Calculated properties

formula; symmetry; theory; remark; highest zone-center phonon [cm-1]
Lu5BiTe4; Immm; DFT (PBEsol); without LO-TO splitting; 150